Simulation summary

[PET-OMat-S (machine-learned potential)] double perovskite Ba2LiOsO6, +1.5% equibiaxial strain in (111): strain energy per atom = 3.152 meV per atom, mean in-plane normal stress in the tension-positive convention = 2.426 GPa
[PBE] orthorhombic ZrSi2O6 [C222], ε_biax = +4.5% in the (010) plane, all other strains zero: strain energy per atom = 48.42 meV per atom, mean in-plane normal stress in the tension-positive convention = 9.385 GPa
[PET-OMAD-S (machine-learned potential)] orthorhombic ordered W0.5Mo0.5GeSi [Amm2], +1% equibiaxial strain in (001): strain energy per atom = 3.685 meV per atom, mean in-plane normal stress in the tension-positive convention = 4.109 GPa
[PET-OMAD-S (machine-learned potential)] rhombohedral ordered In0.5Ga1.5O3 [R3], +0.75% [0001] uniaxial strain: strain energy per atom = 0.439 meV per atom, uniaxial tensile stress (negative in compression) = 1.792 GPa